| Formula | Space group | Theory | Result |
|---|---|---|---|
| La3BiN | P-1 | r2SCAN+rVV10 | ⟨V_Bader⟩(La) 26.5 Å³; ⟨V_Bader⟩(Bi) 42.7 Å³; ⟨V_Bader⟩(N) 14.5 Å³ |
| AlSnIrO6 | P-31c | DFT (r2SCAN) | ⟨V_Bader⟩(Al) 3.1 Å³; ⟨V_Bader⟩(Sn) 10.2 Å³; ⟨V_Bader⟩(Ir) 11.2 Å³; ⟨V_Bader⟩(O) 11.6 Å³ |